Computed values

Crystal; Symmetry; System; Functional; Remark; Result
(001)-oriented scheelite-type RbO4I surface; -; 6.5 Å film; HSEsol; -; calculated band gap 4.88 eV
calcium rhodium gallium silicide (CaRh2GaSi); P4/nmm; -; DFT-r2SCAN; -; formation energy -0.93 eV per atom
cesium potassium hydride (CsK4H5); C2/m; (010) slab, 8.1 Å film; DFT-r2SCAN; -; electron affinity 0.47 eV
intermetallic WRh2Cu; -; slab cut parallel to the (100) plane, about 8 Å thick ({110} on the underlying tetragonal axes), with Ni for the outermost Cu; DFT-PBEsol; -; density of states within about 0.2 eV of the Fermi level 1.105 states/eV per atom
BaRuPF; P4/nmm; -; PET-MAD-S 1.6 (machine-learned potential); -; volume 19.6 Å³ per atom
Pt2NiAl4; R-3m; (10-10) surface, 4.8 Å film; HISS; -; density of states within about 0.2 eV of the Fermi level 0.306 states/eV per atom
niobium copper telluride (NbCuTe2); P21/m; (010) slab, 5.7 Å film; DFT-HSE06; -; calculated smallest direct gap 1.013 eV
MgCuAgI4; I-4; -; DFT-r2SCAN; -; "hole mass (harmonic mean over directions) 0.945 m_e; shear modulus (Hill average) 7.58 GPa; Young's modulus (Hill average) 19.78 GPa; energy of mixing from MgCu2I4 and MgAg2I4 in the I-42m structure -0.366 meV/atom; Poisson's ratio (Hill average) 0.305; longitudinal speed of sound in a polycrystal 2.387 km/s"
Al5As3Sb2; Cm; -; MS2; -; calculated band gap 1.37 eV
wolframite-type ScTaO4; P2/c; In substituting for Sc, 1 in 8; DFT-HSE06; -; "calculated widest gap near the Fermi level 5.639 eV; calculated gap between filled and empty levels 5.639 eV"
CsK2I2Br; Cmmm; -; AM05; doubtful: it includes the strain energy of another functional's geometry; formation energy -1.60 eV per atom
intermetallic Pt4NiCu5; -; slab cut parallel to the (100) plane, about 13 Å thick (on the ordered crystal's own axes), with Ag for the outermost Cu; DFT-PBEsol; -; net magnetic moment 0.13 μB per atom
PbFCl-type EuOCl; -; -; DFT-r2SCAN; -; "density of states within about 0.4 eV of the Fermi level 0.588 states/eV per atom; spin polarisation near the Fermi level 99.86 %; largest spin moment on one atom 5.912 μB"
RbAgH2Br4; I222; (010) surface, 12.1 Å film; DFT-HSE06; -; calculated band gap 4.39 eV
fergusonite LuTaO4; C2/c; H_O defect (3-fold site), 12.5% H; DFT-r2SCAN; -; "lattice constant a 6.730 Å; lattice constant b 10.77 Å; lattice constant c 5.057 Å; mean distance from the doped site to its nearest neighbour 1.878 Å; change in volume per atom -0.908 %"
intermetallic LaAuAlGa5; P4mm; -; DFT (LDA); doubtful: it includes the strain energy of another functional's geometry; formation energy -0.42 eV per atom
intermetallic ScZr3Ru4; R-3m; Nb_Sc defect, 1 in 4; optB88-vdW; doubtful: it includes the strain energy of another functional's geometry; substitution energy 0.97 eV
barium magnesium silver germanide (BaMg2AgGe); I4mm; Sn_Ge defect, 1 in 5; LAK; doubtful: it includes the strain energy of another functional's geometry; substitution energy 0.14 eV
tantalum niobium molybdenum phosphide (TaNbMo4P6); P-6m2; Va_Mo^{×} defect (site 1 of 2), 48-atom cell; DFT-r2SCAN; -; "mean outward shift of the defect site's first shell of neighbours -0.062 Å; largest shift of a host atom 0.075 Å"
NbCrPt6; P4/mmm; -; N12; -; "density of states within about 0.4 eV of the Fermi level 0.814 states/eV per atom; spin polarisation near the Fermi level 53.87 %; largest spin moment on one atom 3.096 μB"
Cu2GeTe3; Imm2; -; r2SCAN+SOC; -; density of states within about 0.2 eV of the Fermi level 0.144 states/eV per atom
(110)-oriented intermetallic Ta2Mo3 surface; P4/mmm; 6.7 Å film; DFT-HSE06; -; calculated band gap 0.00 eV
mercury zinc telluride (HgZn5Te6); R3; Br_Te defect (site 2 of 4), 1 in 12; DFT-HSE06; -; calculated gap between filled and empty levels 0.000 eV
Hf2FeIr2CoGa2; P-4m2; -; N12; -; largest spin moment on one atom 0.949 μB
InGa2TeSe2; P3m1; S_Te defect (site 2 of 2), 1 in 8; DD-RSH-CAM; -; "calculated widest gap near the Fermi level 1.162 eV; calculated gap between filled and empty levels 1.162 eV"
cadmium mercury zinc sulfide (CdHgZnS3); P21; -; DFT (LDA); -; mean electron effective mass 0.07 electron masses
NbOBr2; P-1; nanosheet, 1 layer; r2SCAN+D3(BJ); -; "mean distance to the nearest neighbour 2.227 Å; height between the outermost atoms 4.212 Å; lattice constant a 3.873 Å; lattice constant b 7.003 Å"
Ru5Rh; P-6m2; (11-20) surface, 4.0 Å film; DFT-r2SCAN; -; work function 4.43 eV
MoSi2; Pnma; -; DFT-HSE06; -; density of states within about 0.4 eV of the Fermi level 0.060 states/eV per atom
InGa3N2As2; R3m; -; HSE12; -; calculated gap between filled and empty levels 0.000 eV
strontium magnesium oxide (SrMg2O3); Immm; (100) slab, 6.7 Å film; r2SCAN+D3(BJ)-ATM; -; calculated band gap 2.82 eV
intermetallic YPdGa2; Cmcm; Y_Pd^{×} defect, 32-atom cell, from the pure elements; DFT-PBEsol; -; formation energy 2.93 eV